{"formula": "NbWSe3Te", "sg": "P3m1, No. 156", "case": "Ta_W, 1 out of 4", "xc": "rVV10", "substitution energy E_sub [eV]": -1.02}
{"formula": "TiZrNTe2", "sg": "R3m, No. 160", "case": "atomically thin sheet, 1 monolayer", "xc": "r2SCAN meta-GGA", "remark": "doubtful: it includes the strain energy of another functional's geometry", "ΔEf [eV atom⁻¹]": -1.12}
{"formula": "high-pressure rhombohedral KO3Cl", "case": "V_Cl×, 45-atom supercell", "xc": "r²SCAN+D3(BJ)", "cell spin magnetic moment [μ_B]": 1, "highest spin magnetic moment among all atomic sites [μ_B]": 0.299}
{"formula": "PbCdTe2", "sg": "R-3m", "case": "(11-20) surface, 4.5 Å film", "xc": "DFT-LDA", "electron affinity [eV]": 4.22}
{"formula": "HfNbC2(010) slab", "sg": "Pmmn, No. 59", "case": "4.6-Å-thick slab", "xc": "SevenNet-l3i5 (machine-learned potential)", "surface formation energy [J m-2]": 1.77}
{"formula": "Hg2SeTe(11-20) slab", "sg": "P3m1, No. 156", "case": "6.9-Å-thick slab", "xc": "DFT (PBE)", "calculated VBM–CBM gap [eV]": 1.03}
{"formula": "ZrNi", "case": "slab model of the (010) surface, thickness ~10 Å, Ti replacing the outermost Zr atoms", "xc": "DFT (PBEsol)", "DOS near EF (about ±0.2 eV) [states/eV per atom]": 1.224}
{"formula": "CuGaSeS", "sg": "P4/mmm, No. 123", "xc": "DFT (PBE)", "DOS near EF (about ±0.4 eV) [states/eV per atom]": 0.368}
{"formula": "ZrTi2N3", "sg": "P-3m1", "case": "neutral B interstitial, 24-atom cell", "xc": "DFT (PBEsol)", "largest displacement magnitude among host-lattice atoms [angstrom]": 0.434}
{"formula": "RuFe2Pd", "sg": "P4/mmm", "xc": "DFT (PBEsol)", "remark": "not the ground state", "total magnetic moment per atom [Bohr magnetons per atom]": 1.70}
{"formula": "TiSiC2", "sg": "P3m1", "case": "(11-20) surface, 6.5 Å film", "xc": "DFT (PBE)", "E_vac − E_VBM [eV]": 4.18}
{"formula": "GaLuO3", "sg": "Cm", "case": "neutral Lu vacancy (6-fold site), 30-atom cell", "xc": "DFT (PBEsol)", "cell spin magnetic moment [μ_B]": 3, "highest spin magnetic moment among all atomic sites [μ_B]": 0.398}
{"formula": "Ru3RhAl4", "sg": "Im-3m", "xc": "DFT (PBEsol)", "ΔEf [eV atom⁻¹]": -0.76}
{"formula": "ZrNCl", "sg": "R-3m", "case": "sheet, 2 layers", "xc": "HSE06 hybrid DFT", "E_vac − E_VBM [eV]": 7.24}
{"formula": "AlB2N2P(100) slab", "sg": "Imm2, No. 44", "case": "8.0-Å-thick slab", "xc": "MACE-MPA-0 (machine-learned potential)", "surface formation energy [J m-2]": 0.72}
{"formula": "Nb2MnCoSb2", "sg": "R3m, No. 160", "case": "Pt_Co, 1 out of 4", "xc": "DFT (PBE)", "substitution energy E_sub [eV]": 0.23}